DFT results

Compound & Symmetry & System & Functional & Remark & Result \\
\hline
AlMnTlF$_{6}$ & P312 & neutral interstitial Al, vs. pure elements, 27 atoms/cell & vdW-DF2 & doubtful: it includes the strain energy of another functional's geometry & E$_{f}$ 0.90 eV \\
Ba$_{2}$SiSe$_{4}$ & P2$_{1}$/m & Si-site Ge, site fraction 1/4 & WC & doubtful: it includes the strain energy of another functional's geometry & energy of substitution 0.88 eV \\
(0 1 0) Hg$_{4}$MgTe$_{5}$ surface & R3m & 9.2 Å slab & DFT-HSE06 & - & electron affinity χ 3.95 eV \\
La3Mn2N5 & Immm & (100) surface, 5.4 Å film & HISS & not the ground state & total magnetic moment per atom 0.48 μB per atom \\
WMo$_{7}$N$_{8}$ & C2/m & - & PET-OMat-S (machine-learned potential) & - & bulk elastic modulus 358 GPa \\
Nb$_{3}$S$_{4}$ & P6$_{3}$/m & Nb-site Li, site fraction 1/12 & OFR2 & - & N(E) within ~0.4 eV of E$_{F}$ 0.403 states/eV per atom \\
(0 0 1) CrB-type YSi surface & Cmcm & 17.1 Å slab & DFT (LDA) & doubtful: it includes the strain energy of another functional's geometry & surface formation energy 1.54 J/m² \\
NbAg$_{3}$Se$_{2}$Te$_{2}$ & Cmm2 & neutral Nb on the Te site, vs. pure elements, 32 atoms/cell & DFT-HSE06 & doubtful: it includes the strain energy of another functional's geometry & E$_{f}$ 5.33 eV \\